We ran rev-vdW-DF2 on oxygen interstitial in the subsurface region of Pd(111) (3 O adatoms per cell (5.0 nm⁻²), the most weakly bound one moved to its preferred subsurface site no deeper than 2.15 Å while the rest remain adsorbed) and found that its height of O above the clean surface's top atoms is -0.30 Å, its distance from O to the nearest Pd is 1.90 Å, its distance from O to the nearest other O of the layer is 3.84 Å and its Bader charge of O is -0.74 e.